T2-MgAl2C2 in P-3m1, temperature: 300; Boltzmann equation in r2SCAN; isotropic average of the lattice thermal conductivity at room temperature at the r2SCAN level 19.5 W m-1 K-1; r2SCAN BTE phonon thermal conductivity κ_ph in the direction of poorest heat conduction at room temperature 14.90 W m-1 K-1; κ_L anisotropy (max/min) at room temperature from the r²SCAN phonon BTE 1.47; average phonon linewidth-to-frequency ratio at room temperature from the Boltzmann transport equation with r2SCAN 1.44 %; off-diagonal share of the lattice thermal conductivity at room temperature from r2SCAN Boltzmann transport 2.16 %
TcGa2Sn in Cmce; r2SCAN+rVV10; enthalpy of formation 0.04 eV atom⁻¹